DFT results

Crystal & Space group & Case & Method & Remark & Result \\
\hline
Pd2Si & P-62m & Zn on Si's site, the lowest of the inequivalent sites & r2SCAN meta-GGA & not checked against measurements & dissolution energy of Zn with elemental bulk Zn and Si as reference states 0.45 eV \\
PtAl2 & Fm-3m & Li on Al's site & r2SCAN meta-GGA & not checked against measurements & dissolution energy of Li with elemental bulk Li and Al as reference states 0.89 eV \\
Ta2C & P-3m1 & Be-for-Ta substitution & PBEsol on r2SCAN geometries & not checked against measurements & dissolution energy of Be with elemental bulk Be and Ta as reference states 3.39 eV \\
amorphous GeSe2 & - & one CO2 molecule, at one cell's lowest site, centred 3.14 Å from the nearest atom of the undisturbed glass, closest contact C to Se 3.28 Å & rev-vdW-DF2 on r2SCAN+rVV10 geometries & not checked against measurements; a learned potential made the glass & gas insertion energy E_ins (w.r.t. the free gas, negative for binding) -0.38 eV \\
RuSi & Pm-3m & vanadium interstitial & RPBE on r2SCAN geometries & not checked against measurements; the lone guest isn't fully relaxed; it pushes an atom of Si off its site & solution energy of V relative to bulk V 6.16 eV \\
rhodium interstitial in amorphous Ge2As3Se5 & - & in the 0 charge state, mean over the most stable site of each cell & PBEsol on r2SCAN geometries & not checked against measurements; a learned potential made the glass; charge or spin leaves the guest in some cells; the guest binds to a flaw of the glass in some cells; the glass settled further in some cells & solution energy relative to bulk Rh -0.18 eV; solution energy relative to a free Rh atom -6.85 eV \\
tantalum interstitial in amorphous Zr41Si11N48 & - & relaxation started from the biggest holes in the network, averaged over sites & r2SCAN meta-GGA & not checked against measurements; a learned potential made the glass; the glass settled further at some sites & solution energy relative to bulk Ta 0.55 eV \\
VN & P-6m2 & Sn-for-vanadium substitution, chemical-potential range limited by precipitation of the pure elements or by vacancies forming spontaneously, without other compounds as competing phases & r2SCAN meta-GGA & not checked against measurements & dissolution energy of Sn from bulk Sn (V-rich) 6.81 eV; dissolution energy of Sn from bulk Sn (N-rich) 4.10 eV \\
MoN & Pnma & Sn on Mo's site, rich limits set by the pure elements or spontaneous vacancies, ignoring other compounds & optB86b-vdW on r2SCAN geometries & not checked against measurements; the perfect host can distort, which makes this less sure & dissolution energy of Sn from bulk Sn (Mo-rich) 4.23 eV; dissolution energy of Sn from bulk Sn (N-rich) 3.16 eV \\
CoSi2 & Fm-3m & In on Co's site, rich limits set by the pure elements or spontaneous vacancies, ignoring other compounds & PBEsol on r2SCAN geometries & not checked against measurements & dissolution energy of In from bulk In (Co-rich) 4.17 eV; dissolution energy of In from bulk In (Si-rich) 2.43 eV \\
AuAl2 & Fm-3m & Re on Al's site & r2SCAN meta-GGA & not checked against measurements & dissolution energy of Re with elemental bulk Re and Al as reference states 3.37 eV \\
ZrN & Fm-3m & Mg-for-Zr substitution & optB86b-vdW on r2SCAN geometries & not checked against measurements & dissolution energy of Mg with elemental bulk Mg and Zr as reference states 1.40 eV \\
indium interstitial in amorphous Ga2O3 & - & charge q = +1, E_F − E_VBM = E_g/2, mean of the per-cell minimum-energy sites & DD-PBE0 on r2SCAN geometries & not checked against measurements; a learned potential made the glass; charge or spin leaves the guest in some cells; an electronic state is unsure; this method may prefer other sites & solution energy relative to a free In atom -2.82 eV \\
Au & Fm-3m & Fe on Au's site & r2SCAN meta-GGA & not checked against measurements & solution energy of Fe relative to bulk Fe 0.39 eV \\
MoP & P-6m2 & Zn-for-Mo substitution, chemical-potential range limited by precipitation of the pure elements or by vacancies forming spontaneously, without other compounds as competing phases & r2SCAN meta-GGA & not checked against measurements & dissolution energy of Zn from bulk Zn (Mo-rich) 2.84 eV; dissolution energy of Zn from bulk Zn (P-rich) 1.43 eV \\
non-crystalline As2Se3 & - & one triplet O2 molecule, most stable location in one simulation box, center-to-nearest-atom distance in undisturbed glass: 2.81 Å, shortest contact: O···Se 3.37 Å & rev-vdW-DF2 on r2SCAN+rVV10 geometries & not checked against measurements; a learned potential made the glass; the search can miss sites where the gas takes an electron or reacts & gas insertion energy E_ins (w.r.t. the free gas, negative for binding) -0.18 eV \\
Ti5Si3 & P63/mcm & vanadium-for-Ti substitution, most stable of the symmetry-inequivalent sites, chemical-potential limits from the pure elements or the onset of spontaneous vacancies, other compounds neglected & PBEsol on r2SCAN geometries & not checked against measurements & dissolution energy of V from bulk V (Ti-rich) 0.08 eV; dissolution energy of V from bulk V (Si-rich) -1.26 eV \\
an extra Mo atom in amorphous Sc2O3 & - & charge 0, mean over cells' lowest sites & DD-PBE0 on r2SCAN geometries & not checked against measurements; a learned potential made the glass & solution energy relative to a free Mo atom -1.23 eV \\
TiSi2 & Cmcm & Ni interstitial & RPBE on r2SCAN geometries & not checked against measurements & solution energy of Ni relative to bulk Ni 0.00 eV \\
Ni2Si & Pnma & Cr-for-Si substitution, chemical-potential range limited by precipitation of the pure elements or by vacancies forming spontaneously, without other compounds as competing phases & optB86b-vdW on r2SCAN geometries & not checked against measurements & dissolution energy of Cr from bulk Cr (Ni-rich) 0.52 eV; dissolution energy of Cr from bulk Cr (Si-rich) 2.13 eV \\
TaC & Fm-3m & Br trapped at a vacancy of Ta, Br next to 5 Ta and 9 C, host C displaced off the lattice sites, including the vacancy's formation, Br taken from Br2 gas, removed Ta referred to the pure element & PBEsol on rescaled r2SCAN geometries & not checked against measurements & solution energy without ZPE correction 8.63 eV; solution energy including r2SCAN zero-point energy 8.67 eV \\
phosphorus interstitial in amorphous Cu50Ta50 & - & relaxation started from the biggest holes in the network, averaged over sites & PBEsol on r2SCAN geometries & not checked against measurements; a learned potential made the glass & solution energy relative to bulk P -1.38 eV \\
Ti2AlC & P63/mmc & interstitial Ga & PBEsol on r2SCAN geometries & not checked against measurements & solution energy of Ga relative to bulk Ga 0.25 eV \\
ZrSi2 & Cmcm & Ta-for-Zr substitution, chemical-potential range limited by precipitation of the pure elements or by vacancies forming spontaneously, without other compounds as competing phases & RPBE on r2SCAN geometries & not checked against measurements & dissolution energy of Ta from bulk Ta (Zr-rich) 1.05 eV; dissolution energy of Ta from bulk Ta (Si-rich) -0.61 eV \\